Calculated properties

crystal  space group  system  functional  result
cubic MnHg3Se4  P-43m  -  GGA-PBEsol  average DOS within approximately ±0.4 eV of the Fermi level 0.087 states/eV per atom; degree of spin polarisation around E_F 52.60 %; maximum atom-resolved spin moment 4.137 μB
B20 PtAl  P213  Si substituting for Al, 1 in 16  GGA-PBEsol  average DOS within approximately ±0.4 eV of the Fermi level 0.117 states/eV per atom
fcc nickel  -  substitutional chromium (Cr_Ni), 1 in 27  r2SCAN+rVV10  average DOS within approximately ±0.4 eV of the Fermi level 1.176 states/eV per atom; degree of spin polarisation around E_F -58.78 %; maximum atom-resolved spin moment 2.542 μB
cubic VPd3  Pm-3m  magnesium on the palladium site (Mg_Pd), 1 in 24  GGA-PBEsol  average DOS within approximately ±0.4 eV of the Fermi level 0.984 states/eV per atom; degree of spin polarisation around E_F 79.15 %; maximum atom-resolved spin moment 1.438 μB